Computed values

Q: What does r2SCAN+rVV10 give for Ag1 Cu1 In2 S8 Sn2(010) in Imm2?
A: The surface energy σ is 0.81 J m⁻².

Q: What does r²SCAN give for the (11-1) surface of Tl8ZrTi7W8O40F8 in Cm?
A: The surface energy σ is 0.60 J m⁻².

Q: What does r2SCAN+rVV10 give for the (10-17) surface of Bi2SbTe in R-3m?
A: The surface energy σ is 0.41 J m⁻².

Q: What does r²SCAN give for Ge1 Ti2(102) in Pnma?
A: The surface energy σ is 2.00 J m⁻².